Simulation summary

HISS gives an Ag-for-Hf substitution (AgHf) in ordered Hf0.5Zr0.5O2 (space group Pc) (total magnetic moment 2 μB for q = +1 and 1 μB for q = 0, metastable configuration at q = 0) (remark: the same atoms are lower as another defect; such values missed their lab check) an E(q = +1, Req of q = 0) − E(q = +1, Req of q = +1) of 1.24 eV, a dimensionless Huang–Rhys coupling constant S for the defect relaxing in charge state +1 from its charge 0 geometry of 35, an effective phonon energy ħΩ in charge state +1, along the +1/0 configuration coordinate of 30 meV, an E(q = 0, Req of q = +1) − E(q = 0, Req of q = 0) of 1.37 eV, a dimensionless Huang–Rhys coupling constant S for the defect relaxing in charge state 0 from its charge +1 geometry of 37 and an effective phonon energy ħΩ in charge state 0, along the +1/0 configuration coordinate of 33 meV.

DD-r2SCAN gives a H–Al defect pair (H_i–Al_Ga) in GaN (net spin moment: 1 μB for charge 0, 0 μB for charge -1) (remark: one charge is never the lowest (negative U); the pair isn't bound at some charges; such values missed their lab check) an E(q = 0, Req of q = -1) − E(q = 0, Req of q = 0) of 0.98 eV, a dimensionless Huang–Rhys coupling constant S for the defect relaxing in charge state 0 from its charge -1 geometry of 22, an effective phonon energy ħΩ in charge state 0, along the 0/-1 configuration coordinate of 42 meV, an E(q = -1, Req of q = 0) − E(q = -1, Req of q = -1) of 1.19 eV, a dimensionless Huang–Rhys coupling constant S for the defect relaxing in charge state -1 from its charge 0 geometry of 23 and an effective phonon energy ħΩ in charge state -1, along the 0/-1 configuration coordinate of 49 meV.

HISS predicts that a Re-for-Al substitution (ReAl) in corundum (Al2O3) (net spin moment: 1 μB for charge -3, 0 μB for charge -4) (remark: one charge is never the lowest (negative U); an unsure charge correction; such values missed their lab check) has an E(q = -3, Req of q = -4) − E(q = -3, Req of q = -3) of 1.40 eV, a dimensionless Huang–Rhys coupling constant S for the defect relaxing in charge state -3 from its charge -4 geometry of 37, an effective phonon energy ħΩ in charge state -3, along the -3/-4 configuration coordinate of 30 meV, an E(q = -4, Req of q = -3) − E(q = -4, Req of q = -4) of 1.29 eV, a dimensionless Huang–Rhys coupling constant S for the defect relaxing in charge state -4 from its charge -3 geometry of 27 and an effective phonon energy ħΩ in charge state -4, along the -3/-4 configuration coordinate of 38 meV.

HISS predicts that a Cl-for-N substitution (ClN) in AlN (total magnetic moment 1 μB for q = +1 and 0 μB for q = 0, metastable configuration at q = 0) (remark: such values missed their lab check) has an E(q = +1, Req of q = 0) − E(q = +1, Req of q = +1) of 1.29 eV, a dimensionless Huang–Rhys coupling constant S for the defect relaxing in charge state +1 from its charge 0 geometry of 19, an effective phonon energy ħΩ in charge state +1, along the +1/0 configuration coordinate of 62 meV, an E(q = 0, Req of q = +1) − E(q = 0, Req of q = 0) of 1.08 eV, a dimensionless Huang–Rhys coupling constant S for the defect relaxing in charge state 0 from its charge +1 geometry of 15 and an effective phonon energy ħΩ in charge state 0, along the +1/0 configuration coordinate of 65 meV.